Computed values

At the DFT-PBEsol level, CoAg (P-3m1) shows a bulk modulus B of 156 GPa.
According to DFT-HSE06, a (100) slab of CaPdGa2Ge (I4mm, No. 107) (thickness t = 8.2 Å) has a workfunction of 3.90 eV.
At the r2SCANh level, a neutral Al-site vacancy in ScIn2AlN4 (P3m1, No. 156) (supercell size: 32 atoms) shows a calculated energy gap between occupied and unoccupied states of 0.799 eV, a cell spin magnetic moment of 2.99 Bohr magnetons and a maximum local spin moment of 0.554 Bohr magnetons.
At the HISS level, the (110) surface of MgHfCuZn (F-43m) (9.0 Å film) shows a calculated energy gap of 0.00 eV.
At the OFR2 level, L12 VRh3 shows a D(E) averaged from about 0.4 eV below to about 0.4 eV above E_F of 0.719 states/eV per atom.
At the DFT-r2SCAN level, Mn substituting for Zn in chalcopyrite ZnSnAs2 (I-42d) (1 in 8) shows an a of 5.884 Å, a lattice constant c of 11.76 Å, an average distance from the dopant site to its 4 nearest neighbors of 2.519 Å and a change in cell volume per atom of 0.622 %.
According to DFT-HSE06, Na substituting for Zr in ZrGeO4 (C2/c) (1 in 4) has a calculated largest gap near E_F of 2.880 eV, a calculated energy gap between occupied and unoccupied states of 0.159 eV, a cell spin magnetic moment of 3 Bohr magnetons and a maximum local spin moment of 0.599 Bohr magnetons.
According to DFT (LDA), Y6TaO12 (R-3, No. 148) has a D(E) averaged from about 0.4 eV below to about 0.4 eV above E_F of 0.564 states/eV per atom.
At the DFT-HSE06 level, S incorporated on the I sublattice in ThPbI6 (P-31c, No. 163) (1 of 24 replaced) (remark: doubtful: it includes the strain energy of another functional's geometry) shows an energy of substitution of 2.13 eV.
At the r2SCAN+SOC level, La2Sc2Sb2P (I4/mmm, No. 139) (remark: doubtful: it includes the strain energy of another functional's geometry) shows a ΔE_f of -1.29 eV per atom.
At the r2SCAN+D3(BJ) level, N incorporated on the S sublattice in Nb3S (C2, No. 5) (1 of 8 replaced) shows an energy of substitution of 1.67 eV.
At the DFT-PBEsol level, a (100) slab of ZrHgS2 (C2/c, No. 15) (thickness t = 6.2 Å) shows a γ_surf of 0.41 J m-2.